At the PBEsol level, AlGa₂AsSb₂ (space group P3m1) shows a frequency of the lowest Γ-point optical mode (negative values denote imaginary frequencies) of 41.30 cm^-1.

According to MACE-MPA-0 (machine-learned potential), Bi₂NiPd (space group P3̄m1) has a frequency of the lowest Γ-point optical mode (negative values denote imaginary frequencies) of 77.41 cm^-1.

At the PET-OMat-S+D3(BJ) (machine-learned potential) level, Ga2TeSe (space group P63mc) shows a frequency of the lowest Γ-point optical mode (negative values denote imaginary frequencies) of 17.35 cm^-1.

According to PBEsol, Pd₄LaSrAs₄ (space group C2/m) has a frequency of the lowest Γ-point optical mode (negative values denote imaginary frequencies) of 35.36 cm^-1.

At the PBEsol level, PdFe₂Ru (space group P4/mmm) (remark: not the ground state) shows a frequency of the lowest Γ-point optical mode (negative values denote imaginary frequencies) of 126.9 cm^-1.

At the PET-MAD-S 1.6 (machine-learned potential) level, Bi₂Sb₂Se₃Te₃ (space group Cm) shows a frequency of the lowest Γ-point optical mode (negative values denote imaginary frequencies) of 31.41 cm^-1.

According to EAM (force field), Al₇Co (space group C2/m) has a frequency of the lowest Γ-point optical mode (negative values denote imaginary frequencies) of -93.24 cm^-1.

At the PET-OMat-S (machine-learned potential) level, Al₄CuIr (space group I422) shows a frequency of the lowest Γ-point optical mode (negative values denote imaginary frequencies) of 114.2 cm^-1.

At the PET-OMAD-S (machine-learned potential) level, In2Ga2AlP5 (space group R3m) shows a frequency of the lowest Γ-point optical mode (negative values denote imaginary frequencies) of 41.82 cm^-1.

At the MACE-MPA-0 (machine-learned potential) level, PdNi5 (space group P2/m) shows a frequency of the lowest Γ-point optical mode (negative values denote imaginary frequencies) of 100.4 cm^-1.

At the PBE level, AlGa₂In₂As₅ (space group R3m) shows a frequency of the lowest Γ-point optical mode (negative values denote imaginary frequencies) of 35.42 cm^-1.

At the SevenNet-l3i5 (machine-learned potential) level, cadmium metastannate (CdSnO₃) (space group C2/m) shows a frequency of the lowest Γ-point optical mode (negative values denote imaginary frequencies) of 64.59 cm^-1.